Calculated properties

Calculations on germanium oxide(1 0 1) (space group Fdd2) with DFT-r2SCAN (remark: perhaps lowered by a distortion) yield a surface formation energy of 0.7 J/m².
Calculations on Ba₃ZrF₁₀ (barium zirconium fluoride) (space group Cmcm) with DFT-r2SCAN yield a largest principal value of the r2SCAN BTE lattice thermal conductivity tensor at room temperature of 1.18 W/(m·K).